{"formula": "clean Mo(110) vs. a-Si3N4, σ(NH2) = 4.3 nm⁻², σ(NH) = 4.3 nm⁻²", "case": "initial uptake of Mo(C6H6)2 after the inhibitor bis(dimethylamino)dimethylsilane (100 Pa; a layer with a one-molecule gap in each cell wherever it stays), 10 Pa precursor partial pressure", "xc": "transition-state theory on rev-vdW-DF2//r²SCAN+rVV10 (no better than guessing on published processes)", "remark": "this method missed its lab check on sticking probabilities; first steps on ideal surfaces, not a film's selectivity; one patch of a glass that a learned potential made; the limits are for a further step that takes 1 s or no time; the slab has a lower form; this approach missed its lab check on selectivity; uptake on Mo(110) may be too high; uptake on Si3N4 may be too low", "lower limit of log_10[R_uptake(Mo(110))/R_uptake(Si3N4)] at 150 °C": 18.0, "lower limit of log_10[R_uptake(Mo(110))/R_uptake(Si3N4)] at 250 °C": 15.6, "lower limit of log_10[R_uptake(Mo(110))/R_uptake(Si3N4)] at 350 °C": 13.9, "upper limit of log10(R_Mo(110)/R_Si3N4) for uptake at 150 °C": 21.6, "upper limit of log10(R_Mo(110)/R_Si3N4) for uptake at 250 °C": 18.3, "upper limit of log10(R_Mo(110)/R_Si3N4) for uptake at 350 °C": 16.0}